Simulation summary

Calculations on a Bi_Mg center in ZnMgSe₂ in #115 (an ordered alloy) with r2SCAN+rVV10 with HSE06 band edges + a polaron self-interaction correction (remark: spin-orbit coupling matters here, and is left out; the host's gap may be too narrow) yield a transition level above valence band (+1/0) of 2.06 eV and a transition level below conduction band (+1/0) of 0.88 eV.
Calculations on SiH₃N(CH₃)₂* ⟶ SiH₂N(CH₃)₂* + H* on a 15.8 nm⁻² Si-precovered, Si-terminated PtSi(011) surface (b < a < c) (1.58 nm² cell) with r2SCAN+rVV10//rev-vdW-DF2 (remark: the same calculation in rev-vdW-DF2 missed its lab check on clean surfaces' barriers; the surface itself rearranges; the search may have missed a lower arrangement of the layer) yield an activation barrier from the adsorbed reactant of 0.75 eV and an energy of the transition state relative to the gas-phase reactant of -0.41 eV.
Calculations on an O atom (bonded to 1 In and 2 Ga; 3.93 Å from the defect) at interstitial H (charge -1; as a hydroxyl; nearest metals Ga at 2.4 Å, In at 2.6 Å, Ga at 2.7 Å, Ga at 2.8 Å and Ga at 3.1 Å) in a-InGaO (In:Ga = 1:2) with LAK on r2SCAN geometries (remark: such values missed their lab check; a learned potential made the glass; metals trap two of the electrons, and in HSE06 such forms are almost never as stable as charge +1; includes a lasting rearrangement of the glass) yield a quadrupole coupling C_Q of ¹⁷O of 2.87 MHz.
With HSE06 on r2SCAN+rVV10 geometries, we obtain for monoclinic (P21/c) HfO2 with Y on 6.25% of the cation sites, Gd on 6.25% of the cation sites and compensating vacancies on 3.12% of the O sites (stress-free, one quasi-random Hf28Y2Gd2O62 cell) (remark: not checked against measurements) an energy relative to the polar Pca21 phase of -42.8 meV per formula unit.
Calculations on a single germanium vacancy near the boundary between SiO₂ and (001) Si₀.₅Ge₀.₅ pseudomorphically strained to silicon (9.1 Å into the Si0.5Ge0.5 from interface 2, at a site bonded to 2 Ge + 2 Si) with HSE06 (remark: one site in one model; not converged with the cell's size; this method missed its lab check) yield a transition level above valence band of Si0.5Ge0.5 (0/-1) of 0.15 eV, a transition level below conduction band of Si0.5Ge0.5 (0/-1) of 0.59 eV, a transition level above valence band of amorphous SiO2 (0/-1) of 4.85 eV and a transition level below conduction band of amorphous SiO2 (0/-1) of 2.62 eV.
Calculations on an O atom (neighbours In at 2.07 Å (which has 5 O), In at 2.16 Å (5 O), In at 2.19 Å (6 O)) in a-InZnO (In:Zn = 1:2) (defect-free, quenched sample 6, 1 eV broadening, energy scale calibrated to ZnO's measured peak) with r2SCAN with half a core hole (remark: not checked against measurements; a learned potential made the glass) yield a peak cross-section of the O K-edge absorption (1st of 2 peaks) of 1.05 Mb and a peak cross-section of the O K-edge absorption (2nd of 2 peaks) of 1.00 Mb.
With r2SCAN+rVV10 on r2SCAN geometries, we obtain for an interstitial metal impurity, Sb, in hydrogenated amorphous Si with 10 at.% H (charge +1, Fermi level at mid-gap, mean over cells' lowest sites) (remark: not checked against measurements; a learned potential made the glass; the glass settled further in some cells) a solution energy (against bulk Sb) of -0.11 eV and a solution energy (against a free Sb atom) of -2.90 eV.
With HSE06, we obtain for a nearest-neighbor La_Al–Oᵢ pair in corundum (Al₂O₃) (charge -1, spin 1/2, about C1 symmetry, nucleus: O with 4 Al at 1.82 to 2.02 Å, 3.9 Å from the atom with the most spin) (remark: this charge is never the stable one) an isotropic ¹⁷O hyperfine coupling a of -15.6 MHz, an axial ¹⁷O hyperfine coupling b (A∥ = a + 2b) of -4.22 MHz, a quadrupole coupling eQVzz/h of ¹⁷O of 2.17 MHz, a field-gradient asymmetry η of 0.71, a net spin on the atom (in its Voronoi cell) of 0.022 electrons and a net s spin on the atom (in its PAW sphere) of 0.002 electrons.
Calculations on O interface diffusion at the Mo(110) ∥ TiN(111) CSL interface (N termination) (matched at 14:13 surface cells, rotated by 0.8°, TiN strained by 0.2% and -2.7%) with RPBE (remark: the same calculation in r2SCAN missed its lab check; an idealized interface) yield an energy of the substitutional O above the most stable state of O there of 0.18 eV and an energy of the interstitial O above the most stable state of O there of 0.00 eV.
Calculations on polar orthorhombic (Pca21) HfO2 with Ba on 3.12% of the cation sites and Mo on 3.12% of the cation sites (stress-free, one quasi-random Hf30BaMoO64 cell, uniform polarization reversal through the tetragonal structure) with r2SCAN+rVV10 yield a volume per cation site (at the transition state) of 34.05 Å³ and a calculated band gap (at the transition state) of 2.38 eV.
With RPBE ΔSCF on r2SCAN+rVV10 geometries, we obtain for a surface Rh atom (bonded to H and 9 Rh; level with the adsorbate-free surface's top heavy atom; one of 3 alike) beside reacted HI (split into I (on Rh) and H (on Rh)) on clean Rh(111) (coverage 1.01 per nm²) (remark: its lab check passed, but had no case like this; other products may be lower) a core-level Rh 3d5/2 binding energy (from the Fermi level, calibrated to one measured line) of 306.80 eV and a core-level Rh 3d5/2 binding-energy shift (relative to the substrate's own line) of -0.42 eV.
With r2SCAN+rVV10, we obtain for Ta_2 adsorbed on pristine β-Si₃N₄(0001) (unreacted with the surface) (remark: this method missed its lab check; an atom lies within the surface; the surface is metastable, as it has a lower form; the flat form isn't level) an energy of the heaped or upright form less the flat-lying form of 0.40 eV.